With r2SCAN, we obtain for Cs3RbTe2 (space group P-4m2) (at 0.5 GPa) a static dielectric constant of 5.6.
With r2SCAN, we obtain for LiNbO3-type ZnSnO3 (space group R3c) (+4.5% uniaxial strain along [1-100], other dimensions held) a static dielectric constant of 19.8.
With r2SCAN, we obtain for CdZnSnSe4 (space group I-4) (+2% biaxial strain in the (001) plane) (remark: doubtful) a static dielectric constant of 10.5.
With PBEsol, we obtain for CdZnK2STe2 (space group Cm) a static dielectric constant of 12.1.
Calculations on InAg2F5 (space group Immm) with r2SCAN+D3(BJ)-ATM yield a static dielectric constant of 9.2.
Calculations on yttrium sesquiselenide (space group R-3c) with r2SCAN yield a static dielectric constant of 15.8.
With r2SCAN+D3(BJ)-ATM, we obtain for Ca3SrTe4 (space group Cmmm) a static dielectric constant of 11.1.
Calculations on Mg2CdZnO4 (space group I-42m) (+2.4% biaxial strain in the (001) plane) with r2SCAN+D3(BJ) yield a static dielectric constant of 7.4.
Calculations on ZnCd4MgO6 (space group Pm) with PBEsol (remark: doubtful) yield a static dielectric constant of 9.4.
With r2SCAN, we obtain for cadmium cyanamide (space group R-3m) (uniaxial strain ε = +1.5% along [11-20]) a static dielectric constant of 11.2.
With PBEsol, we obtain for BeMg3S2Se2 (space group R3m) a static dielectric constant of 7.6.
Calculations on BiCdS2Br (space group C2/m) with r2SCAN yield a static dielectric constant of 31.6.
With r2SCAN, we obtain for InSb2GaAlAs5 (space group Cm) (remark: doubtful) a static dielectric constant of 20.6.
With PBEsol, we obtain for Rb3BAs2 (space group C2/c) (under +1.8% shear between [001] and [010]) a static dielectric constant of 9.3.
With r2SCAN, we obtain for magnesium orthogermanate (space group P-3m1) (in the unit cell of Mg2SiO4) a static dielectric constant of 7.3.
Calculations on Al2Ga2P3As (space group Fmm2) with r2SCAN yield a static dielectric constant of 10.8.
Calculations on Ga3AgLi2O6 (space group C2/m) with PBEsol yield a static dielectric constant of 30.8.
With r2SCAN, we obtain for strontium thioaluminate (space group I422) (-1.6% biaxial strain parallel to (110)) a static dielectric constant of 8.6.
With PBEsol, we obtain for Sn2KCsO3 (space group C2) a static dielectric constant of 10.4.
With PBEsol, we obtain for MgCaSrPSb (space group Cmc21) (remark: doubtful) a static dielectric constant of 16.2.
With r2SCAN+D3(BJ)-ATM, we obtain for aluminum tetraoxycarbide (space group Cmc21) (uniaxial strain ε = +2% along [010]) a static dielectric constant of 5.9.
Calculations on Al2TeSSe (space group Cc) with r2SCAN yield a static dielectric constant of 7.2.
Calculations on RhMgKH6 (space group F-43m) with PBEsol yield a static dielectric constant of 53.6.
With r2SCAN+D3(BJ), we obtain for LaOH (space group R-3m) (on the lattice of AcOH) a static dielectric constant of 19.2.